Calculated properties

Task: estimate the PBEsol+DMFT result for a neutral H interstitial in Ba3RuCu2O9 (P-3m1) (30-atom cell).
Answer: largest lasting moment of a d shell in the paramagnet 1.623 μB and largest instantaneous moment of a d shell 2.207 μB

Q: What does PBEsol+DMFT give for the Zr_Fe defect in CuAl2-type iron digermanide (1 out of 8)?
A: The largest lasting moment of a d shell in the paramagnet is 1.255 μB and the largest instantaneous moment of a d shell is 2.026 μB.

Task: estimate the PBEsol+DMFT result for the C_Si⁰ defect in Mn2Sc2CSi2 (I4/mmm, No. 139) (supercell size: 35 atoms) (remark: doubtful: the result may owe much to the strain of another method's geometry).
Answer: largest lasting moment of a d shell in the paramagnet 1.039 μB and largest instantaneous moment of a d shell 2.176 μB

Task: estimate the PBEsol+DMFT result for KFeF3 (Pm-3m).
Answer: largest lasting moment of a d shell in the paramagnet 3.912 μB and largest instantaneous moment of a d shell 3.923 μB